Calculated properties

Task: estimate the r2SCAN+rVV10 result for a (010)-oriented ScPb₂BiO₆ surface in P2₁/c (d_slab = 5.8 Å).
Answer: surface energy per unit area 0.94 J m-2

Task: estimate the hybrid DFT (HSE06) result for a neutral V_Ta center (next to 3 Mo, 4 Si and 8 Ta) in Ta₃MoSi₂ in Fmm2 (vs. pure elements, 36 atoms/cell) (remark: doubtful: it includes the strain energy of another functional's geometry).
Answer: energy of formation 3.69 eV

Q: What does hybrid DFT (HSE06) give for a (010)-oriented Ta₅W surface in Cmmm (d_slab = 13.9 Å) (remark: doubtful: it includes the strain energy of another functional's geometry)?
A: The surface energy per unit area is 2.71 J m-2.

Q: What does optPBE-vdW give for the (010) surface of Ga4AlP3Sb2 in Cm (6.1 Å film)?
A: The E_vac − E_VBM is 5.26 eV.

Task: estimate the vdW-DF-cx result for a (101)-oriented TiHg surface in P4/mmm (d_slab = 14.4 Å) (remark: doubtful).
Answer: net spin moment 0.44 μ_B/atom

Q: What does DFT (r2SCAN) give for a Cl_I center (site 2 of 4) in CdI₃ in C2 (1 in every 36 substituted)?
A: The lattice constant a is 13.17 Å, the cell parameter along the b axis is 6.915 Å, the c lattice constant is 9.381 Å, the average of the 2 shortest interatomic distances from the doping site is 2.651 Å and the ΔV_atom/V_atom is -1.081 %.

Q: What does PET-OMat-S (machine-learned potential) give for a (11-20)-oriented HgInPSe surface in R3m (d_slab = 6.3 Å)?
A: The surface energy per unit area is 0.36 J m-2.

Task: estimate the DSH result for Rh substituting for Mg in wurtzite MgTe in P63mc (1 in 18).
Answer: computed maximum bandgap in the neighbourhood of the Fermi energy 2.861 eV, computed energy separation between the highest filled and lowest empty states 2.861 eV, net magnetic moment of the simulation cell (spin only) 3 μB and largest on-site spin moment 2.040 μB
Experimentally, undoped MgTe (β, wurtzite, P63mc) has a band gap of 3.49 eV (direct).

Task: estimate the DFT-PBEsol result for Co substituting for Pd (site 2 of 2) in HfFePd6 in P63/mmc (1 in 24).
Answer: DOS near EF (about ±0.4 eV) 0.634 states/eV per atom, spin polarisation in the vicinity of the Fermi level -30.70 %, net magnetic moment of the simulation cell (spin only) 17.5 μB and largest on-site spin moment 3.387 μB

Q: What does DFT (r2SCAN) give for a Hf_Zr center in Zr₂AuGe₂ in P4/mbm (1 in every 12 substituted)?
A: The DOS near EF (about ±0.4 eV) is 0.389 states/eV per atom.

Task: estimate the hybrid DFT (HSE06) result for a (001)-oriented V₂MoO₆ surface in P4₂/mnm (d_slab = 4.1 Å) (remark: doubtful: it includes the strain energy of another functional's geometry).
Answer: surface energy per unit area 1.21 J m-2

Task: estimate the PBEsol+DMFT result for Y6FeSb2 in P-62m.
Answer: maximum dynamically screened moment of a d shell in the paramagnetic state 0.467 μB and largest instantaneous d-electron local moment 1.924 μB

Q: What does TM give for Ta₃IrRu₃Al in I4mm?
A: The E_f is -0.50 eV atom⁻¹.

Task: estimate the PBEsol+DMFT result for a neutral Li_I center in Li₂NiO₆I in R3 (40-atom simulation cell).
Answer: maximum dynamically screened moment of a d shell in the paramagnetic state 1.439 μB and largest instantaneous d-electron local moment 1.637 μB

Q: What does DFT (LDA) give for VCl₃ (vanadium(III) chloride) in P-31m?
A: The largest on-site spin moment is 1.947 μB.

Task: estimate the vdW-DF-C09 result for a (110)-oriented Ta₂MoCo surface in P4/mmm (d_slab = 4.5 Å).
Answer: computed E_gap 0.00 eV

Q: What does DFT (r2SCAN) give for a Si_Ge center in Sc₄Ge₂Sb in I-42d (1 in every 8 substituted)?
A: The lattice constant a is 8.451 Å, the c lattice constant is 8.303 Å, the average of the 8 shortest interatomic distances from the doping site is 2.869 Å and the ΔV_atom/V_atom is -0.190 %.

Q: What does DFT (r2SCAN) give for ZrIrNi in P2₁/m?
A: The lattice constant a is 4.171 Å, the cell parameter along the b axis is 5.026 Å, the c lattice constant is 4.995 Å, the ρ_calc is 11.94 g/cm³, the mean nearest-neighbour (NN) spacing is 2.607 Å and the Zr–neighbour distance averaged over the 15 closest atoms is 3.019 Å.

Q: What does hybrid DFT (HSE06) give for a Co_Cu center in Cu₂GeTe₃ (copper germanium telluride) in Cm (1 in every 10 substituted)?
A: The net magnetic moment of the simulation cell (spin only) is 1.999 μB and the largest on-site spin moment is 2.006 μB.

Task: estimate the TM result for a (0001)-oriented Au₂Sb surface in P6₃/mmc (d_slab = 4.3 Å).
Answer: surface energy per unit area 1.39 J m-2

Task: estimate the DFT-PBEsol result for a (10-10)-oriented Ca₂Zn₃Al surface in P6₃/mmc (d_slab = 9.6 Å).
Answer: surface energy per unit area 0.86 J m-2

Q: What does r2SCAN+rVV10 give for Ti substituting for Sc in LaScAl2 in Fm-3m (1 in 8) (remark: doubtful)?
A: The ΔE_sub is 1.12 eV.

Q: What does DFT (LDA) give for In3GaAs4 in Amm2?
A: The E_f is -0.15 eV atom⁻¹.

Q: What does hybrid DFT (HSE06) give for a (100) surface slab of TiGeO₄ (≈9-Å-thick layer with the outermost Ti substituted by Hf, indices in the ordered crystal's lattice basis)?
A: The electron affinity is 3.26 eV.